formula, space group, case, functional, remark, result
gas-phase oxidative addition Ru(cod)(CO)2 + SiH2Cl2 → Ru(SiH2Cl)(cod)Cl(CO)2, -, "cod: 1,5-cyclooctadiene", ωB97M-V//ωB97X-D3(BJ), this method missed its lab check on activation energies, activation enthalpy at 298 K relative to the separated reactants on the singlet surface -21.9 kJ mol⁻¹
C-type Y2O3, -, "Co substituting for Y, charge -2, spin 1, on the Y site with 6 O at a mean 2.28 Å, about C1 symmetry, nucleus: Y with 6 O at 2.21 to 2.36 Å, 3.26 Å from the atom with the most spin", hybrid DFT (HSE06), -, net unpaired spin inside the atomic Voronoi polyhedron -0.037 electrons; site-projected net spin of s character (PAW sphere) -0.002 electrons; Np↑ − Np↓ in the atom's PAW sphere -0.008 electrons; d contribution to the site's PAW-sphere spin magnetisation -0.019 electrons; f-electron spin density integrated over the atomic PAW sphere -0.002 electrons
Pca2_1 ZrO2(001) ferroelectric capacitor with Si-terminated NiSi2(001) electrodes under short-circuit boundary conditions, -, "8 cation planes thick, fluorite-type NiSi2 strained to fit the film, abrupt single-domain model, polarization counted from cubic fluorite", self-consistent HSE06 on r2SCAN+rVV10 geometries, not checked against measurements; the electrode is strained by up to 5.8%; an electrode reconstructed; a hybrid is unreliable in the metal, "through-thickness electric field in the film (positive along P, negative against it) -1.2 MV/cm"
Ga1 In1 O4 Zn1, P2/m, "W substituting for In paired with Li substituting for Zn, Ga and Zn ordered in rows, charge +1, spin 1/2, on the In site with 6 O at a mean 2.19 Å, about C1 symmetry, nucleus: O with 1 W at 2.04 Å, 1 Zn at 2.05 Å and 2 In at 2.19 to 2.24 Å, 2.04 Å from the atom with the most spin", r2SCAN on HSE06 geometries, sensitive to the k-mesh, ¹⁷O quadrupolar coupling constant CQ -1.00 MHz; net unpaired spin inside the atomic Voronoi polyhedron 0.043 electrons
Ga-Zn-O in the amorphous phase (Ga:Zn at. ratio 1:1), -, "O atom (bonded to 2 Ga and 1 Zn at 1.81 to 1.96 Å), defect-free, quenched sample 5", HSE06 on r2SCAN geometries, such values missed their lab check; a learned potential made the glass, oxygen-17 quadrupolar coupling C_Q 4.99 MHz
interstitial H near the interface of amorphous SiO2 on β-Ga2O3(-201), -, "5.2 Å into the β-Ga2O3 from interface 1, bonded to 1 O at charge +1, bonded to 1 Ga at charge -1", HISS, "one site in one model; one charge is only metastable; the H stays a proton, with its electrons on the stack's own atoms; its depth differs with its charge; the same calculation in HSE06 missed its lab check", (+1/0) charge-state transition level above the valence-band edge of β-Ga2O3 5.89 eV
ligand exchange between IrH(CO)4 and SiH3N(CH3)2 to give Ir(N(CH3)2)(CO)4 and SiH4 in the gas phase, -, -, ωB97M-V on a saddle from the learned potential OrbMol-v2, not checked against measurements; DFT didn't confirm this saddle, singlet TS electronic energy with respect to the isolated reactants 255.0 kJ mol⁻¹
hafnon (HfSiO4), -, "Hf vacancy paired with F substituting for O, charge 0, spin 1/2, about C1 symmetry", DD-PBE0 on HSE06 geometries, this charge is never the stable one, spin population summed over all F atoms 0.00 electrons; spin population summed over all Hf atoms -0.01 electrons; spin population summed over all O atoms 1.01 electrons; spin population summed over all Si atoms -0.01 electrons